- amorphous SiO2 with 4.1 OH per nm², reaction [C2H3O2]* + Hf(MeCp)2Me2 → Me* + [C2H3O2]Hf(MeCp)2Me (Hf(MeCp)2Me2 = dimethylbis(methylcyclopentadienyl)hafnium) at a full inhibitor layer of acetic acid (bound by AcOH + OH* → C2H3O2* + H2O; 3.4 per nm²), 1.45 nm² cell, gas at 10 Pa: transition-state theory on ωB97M-V//r²SCAN+rVV10 (remark: not checked against measurements; an unconfirmed saddle; one patch of a glass that a learned potential made; the separated products may be too high; the slab has a lower form; with estimated vibrations) log10 of the net turnover frequency in s⁻¹ at 150 °C, neglecting competing reactions -8.5, log10 of the net turnover frequency in s⁻¹ at 250 °C, neglecting competing reactions -7.3, log10 of the net turnover frequency in s⁻¹ at 350 °C, neglecting competing reactions -6.5
- Cu(111) (clean surface), reaction CH3O3S* + H2O → MeSO3H + OH* at a full inhibitor layer of methanesulfonic acid (bound by MeSO3H → CH3SO3* + ½ H2; 5.4 per nm²), 1.48 nm² cell, gas at 10 Pa: transition-state theory on rev-vdW-DF2//r²SCAN+rVV10 (remark: r2SCAN+rVV10 missed its lab check on layers' densities and losses; includes a rearrangement of the surface; other bonds change too; the loss may only thin the layer) log10 of the net turnover frequency in s⁻¹ at 150 °C, neglecting competing reactions -2.7, log10 of the net turnover frequency in s⁻¹ at 250 °C, neglecting competing reactions -1.9, log10 of the net turnover frequency in s⁻¹ at 350 °C, neglecting competing reactions -1.4, log10 of the net turnover frequency in s⁻¹ at 450 °C, neglecting competing reactions -1.1
- a-Al2O3 with a surface OH coverage of 7.2 per nm², reaction O-H* + MoO2Cl2 → O-MoO2Cl* + HCl at a full inhibitor layer of hexanethiol (bound by HexSH + OH* → C6H13S* + H2O; 4.5 per nm²), 1.11 nm² cell, gas at 10 Pa: transition-state theory on r²SCAN+rVV10 (remark: not checked against measurements; one patch of a glass that a learned potential made; the slab has a lower form; with estimated vibrations) log10 of the net turnover frequency in s⁻¹ at 250 °C, neglecting competing reactions -11.0, log10 of the net turnover frequency in s⁻¹ at 400 °C, neglecting competing reactions -8.6, log10 of the net turnover frequency in s⁻¹ at 550 °C, neglecting competing reactions -7.1
- a-Si3N4 with 4.3 NH2/nm² and 4.3 NH/nm², reaction Mo(CO)6 → MoC6O6(NH2)* (in which the surface's Si-N bond parts, with what it took from the surface in brackets) at a full inhibitor layer of butylamine (bound by BuNH2 → C4H11N*; 1.7 per nm²), less one molecule per cell,, 1.16 nm² cell, gas at 10 Pa: transition-state theory on ωB97M-V//r²SCAN+rVV10 (remark: not checked against measurements; its edge-sharing tetrahedra may be unusually reactive; one patch of a glass that a learned potential made; the slab has a lower form; with estimated vibrations) log10 of the net turnover frequency in s⁻¹ at 150 °C, neglecting competing reactions -12.6, log10 of the net turnover frequency in s⁻¹ at 250 °C, neglecting competing reactions -10.5, log10 of the net turnover frequency in s⁻¹ at 350 °C, neglecting competing reactions -9.2
- Ge(100)-(2×1) with H-Ge-Ge-H surface dimers (one H per dimer atom), reaction Ge-H* + PH3 → Ge-PH2* + H2, 1.28 nm² cell, gas at 10 Pa: transition-state theory on r²SCAN+rVV10 (remark: this method missed its lab check on sticking probabilities; with estimated vibrations) log10 of the net turnover frequency in s⁻¹ at 150 °C, neglecting competing reactions -20.3, log10 of the net turnover frequency in s⁻¹ at 250 °C, neglecting competing reactions -16.1, log10 of the net turnover frequency in s⁻¹ at 350 °C, neglecting competing reactions -13.3, log10 of the net turnover frequency in s⁻¹ at 450 °C, neglecting competing reactions -11.2
- a-Ta2O5 with a surface OH coverage of 4.7 per nm², reaction O-H* + MoO2Cl2 → O-MoOCl2(OH)*, 1.27 nm² cell, gas at 10 Pa: transition-state theory on optB88-vdW//r²SCAN+rVV10 (remark: r2SCAN+rVV10 missed its lab check on sticking probabilities; a lower path may exist; a proton moves first, over the path's highest saddle; includes a surface proton's move; one patch of a glass that a learned potential made; other bonds change too; the product can fall back, so it assumes a further step that takes 1 s; the slab has a lower form) log10 of the net turnover frequency in s⁻¹ at 150 °C, neglecting competing reactions 1.8, log10 of the net turnover frequency in s⁻¹ at 250 °C, neglecting competing reactions 1.5, log10 of the net turnover frequency in s⁻¹ at 350 °C, neglecting competing reactions -0.2, log10 of the net turnover frequency in s⁻¹ at 450 °C, neglecting competing reactions -2.1
- Ru(0001) (clean surface), reaction [C6H5N]H* + SiH(NMe2)3 → [C6H5N]SiH(NMe2)2* + HNMe2 (SiH(NMe2)3 = tris(dimethylamino)silane) at a full inhibitor layer of aniline (bound by aniline → C6H6N* + ½ H2; 1.9 per nm²), 1.57 nm² cell, gas at 10 Pa: transition-state theory on optB88-vdW//r²SCAN+rVV10 (remark: not checked against measurements; other bonds change too; with estimated vibrations) log10 of the net turnover frequency in s⁻¹ at 150 °C, neglecting competing reactions -7.0, log10 of the net turnover frequency in s⁻¹ at 250 °C, neglecting competing reactions -6.4, log10 of the net turnover frequency in s⁻¹ at 350 °C, neglecting competing reactions -6.0
- W(110) (clean surface), reaction HCOOH → O2CH* + H* (by O-H scission), 1.13 nm² cell, gas at 10 Pa: transition-state theory on r²SCAN+rVV10 (remark: this method missed its lab check on sticking probabilities; with estimated vibrations) log10 of the net turnover frequency in s⁻¹ at 150 °C, neglecting competing reactions 4.6, log10 of the net turnover frequency in s⁻¹ at 250 °C, neglecting competing reactions 4.5, log10 of the net turnover frequency in s⁻¹ at 350 °C, neglecting competing reactions 4.5, log10 of the net turnover frequency in s⁻¹ at 450 °C, neglecting competing reactions 4.5
- bare TiN(100) surface, reaction [C5H7O2]* + Zr(NMe2)4 → NMe2* + [C5H7O2]Zr(NMe2)3* (Zr(NMe2)4 = tetrakis(dimethylamido)zirconium) at a full inhibitor layer of acetylacetone (enol) (bound by Hacac → C5H7O2* + ½ H2; 3.4 per nm²), less one molecule per cell,, 1.78 nm² cell, gas at 10 Pa: transition-state theory on optB88-vdW//r²SCAN+rVV10 (remark: not checked against measurements; other bonds change too; the product can fall back, so it assumes a further step that takes 1 s; with estimated vibrations) log10 of the net turnover frequency in s⁻¹ at 150 °C, neglecting competing reactions -15.7, log10 of the net turnover frequency in s⁻¹ at 250 °C, neglecting competing reactions -16.4, log10 of the net turnover frequency in s⁻¹ at 350 °C, neglecting competing reactions -17.0
- Mo(110) (clean surface), reaction AlMe2(OiPr) → AlMe2* + OiPr* (AlMe2(OiPr) = isopropoxodimethylaluminium), 1.12 nm² cell, gas at 10 Pa: transition-state theory on optB88-vdW//r²SCAN+rVV10 (remark: r2SCAN+rVV10 missed its lab check on sticking probabilities; a lower path may exist; other bonds change too; the product can fall back, so it assumes a further step that takes 1 s; with estimated vibrations) log10 of the net turnover frequency in s⁻¹ at 150 °C, neglecting competing reactions -0.1, log10 of the net turnover frequency in s⁻¹ at 250 °C, neglecting competing reactions -0.1, log10 of the net turnover frequency in s⁻¹ at 350 °C, neglecting competing reactions -0.1, log10 of the net turnover frequency in s⁻¹ at 450 °C, neglecting competing reactions -0.1
- hydroxylated m-ZrO2(-111) surface (4.5 bridging OH/nm²), reaction [C4H8O]H* + MoO2Cl2 → [C4H8O]MoOCl2(OH)* at a full inhibitor layer of butanal (bound by butanal + H* → C4H9O*; 3.0 per nm²), less one molecule per cell,, 1.33 nm² cell, gas at 10 Pa: transition-state theory on optB88-vdW//r²SCAN+rVV10 (remark: not checked against measurements; the product can fall back, so it assumes a further step that takes 1 s; with estimated vibrations) log10 of the net turnover frequency in s⁻¹ at 250 °C, neglecting competing reactions -18.7, log10 of the net turnover frequency in s⁻¹ at 400 °C, neglecting competing reactions -14.6, log10 of the net turnover frequency in s⁻¹ at 550 °C, neglecting competing reactions -14.0
- a-HfO2 with a surface OH coverage of 6.7 per nm², reaction Hf(NMe2)4 → Hf(NMe2)3* + NMe2* (Hf(NMe2)4 = tetrakis(dimethylamido)hafnium), 1.19 nm² cell, gas at 10 Pa: transition-state theory on HSE06-D3(BJ)//r²SCAN+rVV10 (remark: r2SCAN+rVV10 missed its lab check on sticking probabilities; crowded by its periodic images; includes a rearrangement of the surface; one patch of a glass that a learned potential made; the product can fall back, so it assumes a further step that takes 1 s; with estimated vibrations) log10 of the net turnover frequency in s⁻¹ at 150 °C, neglecting competing reactions -11.5, log10 of the net turnover frequency in s⁻¹ at 250 °C, neglecting competing reactions -9.9, log10 of the net turnover frequency in s⁻¹ at 350 °C, neglecting competing reactions -11.5, log10 of the net turnover frequency in s⁻¹ at 450 °C, neglecting competing reactions -12.8